Computed values

When an O atom (bonded to 2 Ga and 1 Zn; to 2 Ga and 2 Zn without the defect; 2.37 Å from the defect) at an O vacancy (charge +2; the missing O was bonded to 2 Ga and 1 Zn; nearest metals Ga at 2.1 Å, Ga at 2.7 Å, Zn at 2.7 Å, Ga at 3.4 Å and Zn at 3.9 Å) in amorphous InGaZnO₄ cooled from the melt at 270 K/ps is calculated with HSE06 on r2SCAN geometries (remark: such values missed their lab check; a learned potential made the glass; the sign means little, as η is near 1), the nuclear quadrupole coupling constant C_Q of ¹⁷O is -5.24 MHz.